{"formula": "TaTi₂C₂N", "sg": "P3m1, trigonal", "xc": "GGA-PBEsol", "softest optical mode frequency at q = 0 (negative if unstable) [cm^-1]": 122.4, "e-ph resistivity at 300 K (I ∥ ab) [micro-ohm cm]": 20.16, "c-axis ρ_e-ph at 300 K [micro-ohm cm]": 26.36, "electron-phonon coupling constant λ": 0.651, "average distance an electron travels between collisions at 300 K [nm]": 4.663}
{"formula": "rock-salt ScSe", "case": "+1.5% (110) biaxial strain", "xc": "r²SCAN", "remark": "without LO-TO splitting", "ω_max(Γ) [cm^-1]": 237}
{"formula": "Ti₂HgCl₄", "sg": "C2/m, monoclinic", "case": "1.5 GPa", "xc": "PET-OMAD-S+D3(BJ) (machine-learned potential)", "remark": "without LO-TO splitting", "ω_max(Γ) [cm^-1]": 397}
{"formula": "hexagonal BaBr₂", "case": "uniaxially strained by +3% along [11̄00], zero transverse strain", "xc": "TM", "energy difference ΔE with respect to the unstrained lattice [meV per atom]": 4.449, "tension-positive uniaxial stress [GPa]": 1.437}
{"formula": "Mo₃S₃Se₂Te", "sg": "Cm, monoclinic", "xc": "GFN1-xTB (tight binding)", "remark": "doubtful: it relaxed to a cell whose proportions differ from the given one's by over 8%", "B_0 [GPa]": 60}
{"formula": "As₄S₅", "sg": "P2₁/m, monoclinic", "case": "1 GPa", "xc": "r2SCAN+D3(BJ)", "remark": "without LO-TO splitting", "ω_max(Γ) [cm^-1]": 385}
{"formula": "NaIrTe2", "sg": "P63/mmc", "case": "+1.5% biaxial strain in the (0001) plane", "xc": "PET-OMat-S (machine-learned potential)", "energy difference ΔE with respect to the unstrained lattice [meV per atom]": 4.526, "avg. in-plane stress (+ = tension) [GPa]": 1.811}
{"formula": "Sr₂SiF₈", "sg": "C2/m, monoclinic", "case": "[001] axis strained uniaxially by +2%", "xc": "HSE", "softest optical mode frequency at q = 0 (negative if unstable) [cm^-1]": 80.21}